Computed values

Q: What does SevenNet-l3i5 (machine-learned potential) give for tetragonal SrCaFe2O6 (strontium calcium iron oxide) [P4/mmm]?
A: The lowest ω_opt(Γ) (< 0 if imaginary) is -62.25 cm⁻¹.

Q: What does PBE+D3 give for hcp Au (+1.6% biaxial strain parallel to (11-20))?
A: The lowest ω_opt(Γ) (< 0 if imaginary) is 18.22 cm⁻¹.

Q: What does GGA-PBE give for tetragonal Al2O2Se [I4/mmm]?
A: The lowest ω_opt(Γ) (< 0 if imaginary) is -103.6 cm⁻¹.

Task: estimate the DFT-LDA result for rhombohedral Sc3AlO6 (scandium aluminum oxide) [R-3].
Answer: lowest ω_opt(Γ) (< 0 if imaginary) 162.1 cm⁻¹

Task: estimate the GGA-PBE result for HfNiSi [F-43m] (at 16 GPa).
Answer: lowest ω_opt(Γ) (< 0 if imaginary) 271.0 cm⁻¹ and birefringence Δn (ne − no) 0.000

Task: estimate the PET-OMAD-S (machine-learned potential) result for tetragonal In2PAs [P-4m2] (+3% biaxial strain parallel to (001)).
Answer: lowest ω_opt(Γ) (< 0 if imaginary) 59.49 cm⁻¹

Task: estimate the GGA-PBE result for cubic Ga-Pb compound Ga2Pb [Fd-3m].
Answer: lowest ω_opt(Γ) (< 0 if imaginary) 42.39 cm⁻¹

Q: What does GGA-PBEsol give for hexagonal NiSe (at a pressure of 3 GPa)?
A: The lowest ω_opt(Γ) (< 0 if imaginary) is 107.4 cm⁻¹.

Q: What does PET-OMat-S (machine-learned potential) give for trigonal Co-Cu-Sn-Bi compound CoCuSnBi [P3m1]?
A: The lowest ω_opt(Γ) (< 0 if imaginary) is 106.4 cm⁻¹.

Task: estimate the PET-OMat-S (machine-learned potential) result for hexagonal NiIn2SnO6 (nickel indium tin oxide) [P-6m2].
Answer: lowest ω_opt(Γ) (< 0 if imaginary) 69.53 cm⁻¹

Task: estimate the GGA-PBEsol result for polar orthorhombic ZrO2 ((001) in-plane biaxial strain of +1%, no out-of-plane cell relaxation).
Answer: lowest ω_opt(Γ) (< 0 if imaginary) 119.8 cm⁻¹

Task: estimate the PBE+D3(BJ) result for wurtzite HgSe.
Answer: lowest ω_opt(Γ) (< 0 if imaginary) 17.21 cm⁻¹

Task: estimate the PET-OMat-S (machine-learned potential) result for a sheet of PbF4.
Answer: lowest ω_opt(Γ) (< 0 if imaginary) 86.05 cm⁻¹

Q: What does GGA-PBEsol give for tetragonal NaAgBr2 (sodium silver bromide) [P4/mmm]?
A: The lowest ω_opt(Γ) (< 0 if imaginary) is 35.13 cm⁻¹, the relative permittivity εr (electronic contribution, averaged over directions) is 4.689, the polarization-averaged long-wavelength refractive index is 2.166 and the birefringence Δn (ne − no) is 0.005.

Task: estimate the PET-MAD-S 1.6 (machine-learned potential) result for orthorhombic PbSi3C2Ge2 [Cmm2].
Answer: lowest ω_opt(Γ) (< 0 if imaginary) 60.82 cm⁻¹

Q: What does GGA-PBE give for hexagonal SrSnSe3 (strontium tin selenide) [P6_3mc]?
A: The lowest ω_opt(Γ) (< 0 if imaginary) is -77.97 cm⁻¹.

Q: What does PET-MAD-S 1.6 (machine-learned potential) give for Al2Cu [P-3m1]?
A: The lowest ω_opt(Γ) (< 0 if imaginary) is 157.2 cm⁻¹.

Task: estimate the GGA-PBE result for orthorhombic InGaSbAs [Pmm2].
Answer: lowest ω_opt(Γ) (< 0 if imaginary) 49.30 cm⁻¹

Q: What does GGA-PBE give for monoclinic ZnAl6SiN8 [Pm]?
A: The lowest ω_opt(Γ) (< 0 if imaginary) is 166.2 cm⁻¹ and the relative permittivity εr (electronic contribution, averaged over directions) is 4.744.

Q: What does GGA-PBE give for orthorhombic Ti-Ta compound TiTa [Cmmm]?
A: The lowest ω_opt(Γ) (< 0 if imaginary) is 22.00 cm⁻¹.

Q: What does MACE-MPA-0 (machine-learned potential) give for trigonal W-Co-Cu compound WCoCu [P3_112]?
A: The lowest ω_opt(Γ) (< 0 if imaginary) is 57.14 cm⁻¹.

Task: estimate the SevenNet-l3i5 (machine-learned potential) result for tetragonal Mg-Pt-Zn compound Mg2PtZn [P4/mmm] (remark: doubtful: it relaxed to a cell whose proportions differ from the given one's by over 8%).
Answer: lowest ω_opt(Γ) (< 0 if imaginary) 73.39 cm⁻¹

Q: What does GGA-PBEsol give for dolomite CaMgC2O6 (-1.2% biaxial strain parallel to (0001))?
A: The lowest ω_opt(Γ) (< 0 if imaginary) is 140.8 cm⁻¹, the relative permittivity εr (electronic contribution, averaged over directions) is 2.811, the polarization-averaged long-wavelength refractive index is 1.677 and the birefringence Δn (ne − no) is -0.183.
As measured, unstrained CaMgC2O6 (dolomite, R-3) has a refractive index of 1.6 (powder, at 589 nm, average over orientations) and a size of the birefringence of 0.179 (at 589 nm, uniaxial negative).

Task: estimate the PET-MAD-S 1.6 (machine-learned potential) result for orthorhombic LiZnF3 (lithium zinc fluoride) [Cmcm].
Answer: lowest ω_opt(Γ) (< 0 if imaginary) -112.8 cm⁻¹

Q: What does DFT-LDA give for Te-I (+2.4% biaxial strain parallel to (0001))?
A: The lowest ω_opt(Γ) (< 0 if imaginary) is 84.57 cm⁻¹.

Task: estimate the vdW-DF result for tetragonal NaReO4 (sodium rhenium oxide) [I4_1/amd].
Answer: lowest ω_opt(Γ) (< 0 if imaginary) -57.47 cm⁻¹

Task: estimate the optB88-vdW result for trigonal InGa2SbAs2 [P3m1].
Answer: lowest ω_opt(Γ) (< 0 if imaginary) 37.89 cm⁻¹

Task: estimate the MACE-MPA-0 (machine-learned potential) result for orthorhombic NiVAs2 (nickel vanadium arsenide) [Pmn2_1].
Answer: lowest ω_opt(Γ) (< 0 if imaginary) 82.87 cm⁻¹

Q: What does SevenNet-l3i5 (machine-learned potential) give for InCuSn2 [Pmma]?
A: The lowest ω_opt(Γ) (< 0 if imaginary) is -32.58 cm⁻¹.

Task: estimate the MACE-MPA-0 (machine-learned potential) result for L12-ordered Fe3Au.
Answer: lowest ω_opt(Γ) (< 0 if imaginary) 109.7 cm⁻¹

Task: estimate the GGA-PBEsol result for trigonal Be2Zn2S3Se [P3m1].
Answer: lowest ω_opt(Γ) (< 0 if imaginary) 61.08 cm⁻¹, relative permittivity εr (electronic contribution, averaged over directions) 5.897, polarization-averaged long-wavelength refractive index 2.428 and birefringence Δn (ne − no) 0.037

Task: estimate the PET-OMat-S (machine-learned potential) result for cubic PtAsCu6 [Fm-3m].
Answer: lowest ω_opt(Γ) (< 0 if imaginary) 83.28 cm⁻¹